DFT results

1. Al₂AuRu in P4/mmm, #123: RPA on RPBE's orbitals, for r²SCAN's lowest face surface energy in the random phase approximation 1.58 J/m^2
2. (111)-oriented BNi₁₂Pd₄ surface in Im-3m, #229: r2SCAN meta-GGA (remark: on the B side of (111), O next to B, H to Ni) final-state energy for H₂O dissociation onto adjacent sites (r2SCAN) -2.46 eV
3. CoMn₃Mo₂N₆ in R3m, #160: r2SCAN meta-GGA compression modulus 247 GPa
4. Ir₅Mn₅PdRhV in I4mm, #107: r2SCAN meta-GGA calculated energy band gap 0.0 eV
5. SbSe₅W₃ in Cm, #8: r²SCAN+rVV10 volume per atom 21 A^3/atom
6. BeHgTe₃Zn in C222₁, #20: HSE06 hybrid DFT calculated minimum direct band gap 1.97 eV, calculated Eg^SOC 1.66 eV
7. AlAtPo in Pnma, #62: r²SCAN+rVV10 mass per unit volume 6.42 g/cm^3, signed distance to the hull of all other phases (positive above) -31 meV per atom
8. Ca3Nb4O12Cl2 in C2/c: r2SCAN meta-GGA shear modulus μ 41 GPa, Young's modulus 103 GPa
9. Co₃Ga₅Ni₄ in P-3m1, #164, pair: Co Ni: a learned potential lowest two-atom swap energy from a machine-learned potential (MLIP-relaxed cells, no DFT relaxation) 0.00 eV, E(lowest other ordering) − E(crystal) from an ML potential (ML-relaxed cells without DFT relaxation, smallest cells only unless clearly negative in another) -8 meV per atom
10. K2La3Co8Ge8 in I4/mmm: r²SCAN+rVV10 shear modulus μ 35 GPa, Young's modulus 86 GPa
11. Nb₃Pd₂S₄Se₂ in R3m, #160: r2SCAN meta-GGA formation energy -0.9 eV atom⁻¹
12. AsGaTeZn in Pmn2₁, #31: r²SCAN+rVV10 compression modulus 62 GPa
13. AlIn₂Sb₃ in I-4m2, #119, neutral In vacancy, at the In-rich extreme: r²SCAN+rVV10 defect formation energy 2.6 eV
14. rutile SnO2 in P42/mnm, neutral O vacancy: r2SCAN meta-GGA total magnetic moment difference (cell with one vacancy minus perfect cell) 0.00 Bohr magnetons
15. T′-lanthanum cuprate in I4/mmm, #139: r²SCAN+U calculated minimum direct band gap 1.04 eV
16. (102)-oriented BeGa₂N₄Si surface in I-4, #82: r2SCAN meta-GGA γ_surf 2.3 J/m^2